Simulation summary

Crystal; Case; Functional; Remark; Result
amorphous indium gallium zinc oxide with an atomic ratio of In:Ga:Zn = 10:1:1; "O atom (bonded to 3 In; 3.72 Å from the defect) at an O vacancy (charge +2; the missing O was bonded to 3 In; nearest metals In at 1.7 Å, In at 2.3 Å, In at 2.4 Å, In at 3.1 Å and In at 3.3 Å)"; LAK on r²SCAN geometries; "such values missed their lab check; a learned potential made the glass; includes a lasting rearrangement of the glass"; ¹⁷O quadrupolar coupling constant C_Q 4.89 MHz
bare TiSi₂ (001) substrate (C54 phase); "surface Ti atom (bonded to 6 Si, and to 2 O of the adsorbate; 0.1 Å above the adsorbate-free surface's top heavy atom) beside intact adsorbed RuO4, coverage 0.64 per nm²"; r²SCAN on r²SCAN+rVV10 geometries; "the thin slab distorts; the surface is metastable, as it has a lower form; partly dissociated, with a bond stretched by over 18%; at best metastable, as a reacted form is lower; a bond of the surface opens"; "Q_Bader of Ti (ground state) 1.51 e; final-state partial charge on Ti from Bader analysis, including the charge of the core hole 1.11 e"